Computed values

Crystal, Case, Functional, Remark, Result
gas-phase reaction BiH2(OH) → BiH + H2O, -, CCSD(T)//PBE0-D3(BJ), not checked against measurements; the products need a change of spin, "H_TS − H_reactants at 298 K, single step 151.9 kJ mol⁻¹"
gaseous GeMe2(tBu), name: (tert-butyl)dimethylgermanium, binary-encounter-Bethe (BEB) theory on Hartree-Fock orbitals with an ωB97M-V threshold, not checked against measurements, total cross section for ionization by electron impact at 8 eV 0.210 Å²; total cross section for ionization by electron impact at 10 eV 0.639 Å²; total cross section for ionization by electron impact at 12 eV 1.34 Å²; total cross section for ionization by electron impact at 15 eV 2.97 Å²; total cross section for ionization by electron impact at 20 eV 7.57 Å²; total cross section for ionization by electron impact at 30 eV 14.2 Å²
clean Ru(0001) surface, "reaction MoCl5 → MoCl4* + Cl* at a full inhibitor layer of (dimethylamino)trimethylsilane (bound by SiMe3(NMe2) → SiC5H14N* + ½ H2; 1.9 per nm²), less one molecule per cell,, in-plane cell area 1.57 nm²", optB88-vdW//r2SCAN+rVV10, not checked against measurements; its electronic state is in doubt, "transition-state energy relative to the separated reactants -4.94 eV; activation energy from the adsorbed state 0.43 eV; change in transition-state energy on inhibition, inhibited minus uninhibited, most favourable site on each surface 0.02 eV"
gas-phase reaction B(NEtMe)3 + NH3 → B(NH2)(NEtMe)2 + HNEtMe, -, CCSD(T)//PBE0-D3(BJ), not checked against measurements; the barrier from the reactants' complex may be much higher, "one-step enthalpic barrier at 298 K, measured from the isolated reactants 119.5 kJ mol⁻¹"
gas-phase abstraction pathway from Nb(CH3)3Cl2 + H to Nb(CH3)3Cl + HCl, -, CCSD(T)//ωB97X-D3(BJ), "the same calculation in ωB97M-V missed its lab check on activation energies; its basis overbinds saddles with such heavy atoms, so the barrier is probably too low", ΔH‡(298 K) relative to separated reactants on the doublet surface 30.0 kJ mol⁻¹
O-site H (H_O) in an amorphous InGaZnO4 model cooled at 3 K/ps, averaged over sites, r2SCAN meta-GGA, "a learned potential made the glass; not checked against measurements; leaves out levels buried in the valence band, so may be too shallow; some of its traps are shallow in r2SCAN, and may ionise in a larger cell", "E_KS − E_CBM for the filled defect level, q = -1 -0.39 eV"
"H-transfer step from adsorbed CCHCHCHC to the Ir(211) surface, CCHCHCHC* → CCHCHCC* + H*", -, r2SCAN+rVV10//rev-vdW-DF2, the same calculation in rev-vdW-DF2 missed its lab check, E_a from the adsorbed reactant 0.75 eV
scission of surface-bound Mo(CO)2(NO) into surface-bound Mo(CO)(NO) and CO on Mo(110), -, rev-vdW-DF2, "this method missed its lab check; the barrier may be far too high, as the path may not begin at the reactant's lowest pose", E_a from the adsorbed reactant 0.53 eV
gaseous SeH(OSiMe3), -, PBE0-D3(BJ), -, "coordination bond length Se-H, central atom to ligand 1.475 angstrom; coordination bond length Se-O, central atom to ligand 1.792 angstrom; central Se atomic charge from intrinsic atomic orbitals 0.28 e; net Bader charge on the Se center 0.59 e"
surface decomposition of MoI2* to MoI* + I* on the Si termination of tetragonal-phase MoSi2(112), -, rev-vdW-DF2, this method puts whole depositions too far uphill, "energy change of the surface reaction, each species adsorbed on its own 0.14 eV"
scission of surface-bound Co(CO)4 into surface-bound Co(CO)3 and CO on Co(0001), -, rev-vdW-DF2, this method puts whole depositions too far uphill; a ligand is bound by another atom than usual, "energy change of the surface reaction, each species adsorbed on its own -0.08 eV"
gas-phase dissociative electron attachment e⁻ + Ir(hfac) → Ir⁻ + hfac, hfac: hexafluoroacetylacetonato, ωB97M-V//ωB97X-D3(BJ), not checked against measurements, 0 K thermochemical threshold energy 1.95 eV